DFT results

Ga2TeSe (space group R3m) was studied in PBE+D3(BJ), where its average volume per atom equals 27 Å^3/atom.
In the lab, Fe0.5Ni0.5 (alloy, Fm-3m) shows an ordered moment of 2.6 μB (for Fe, neutron diffraction and magnetometry). Within r2SCAN, L10 NiFe is found to have a density of electronic states g(E) within roughly 0.2 eV on either side of the Fermi level of 0.618 states/eV per atom, a spin polarization near EF of -51.93 % and a largest local spin magnetic moment μ_spin of 2.917 μB.
Within r2SCAN, NiRhMnGe (space group F-43m, No. 216) (at the lattice parameters of MnRhNiSn) is found to have a density of electronic states g(E) within roughly 0.2 eV on either side of the Fermi level of 0.747 states/eV per atom, an avg. Fermi velocity vF of 3.522 10⁵ m/s, a spin polarization near EF of -41.42 % and a largest local spin magnetic moment μ_spin of 4.023 μB.
Within rigid-ion Morse (force field), Mn4Mg3O7 (space group Immm, No. 71) (-1.2% equibiaxial strain in (100)) is found to have an average volume per atom of 10 Å^3/atom.